First-principles data

At the MACE-MPA-0 (machine-learned potential) level, monoclinic Ti6TaMoGe4 (space group C2/m) shows a volume of 15.8 Å³/atom.
At the PBEsol level, hexagonal LaCu2Sn3 (space group P6/mmm) (using the LaCu2Ga3 cell parameters) shows a lowest optical phonon at the zone centre (negative if imaginary) of -85.20 cm⁻¹.